Crystal	Space group	Theory	K/μ	Longitudinal wave speed c_L [km/s]	Transverse wave speed c_T [km/s]	Debye velocity [km/s]	Debye temperature [K]	Minimum lattice thermal conductivity [W m-1 K-1]
Na3NpO4(OH)2·6H2O	C2/c	r2SCAN+rVV10	2.28	4.30	2.27	2.53	361	1.1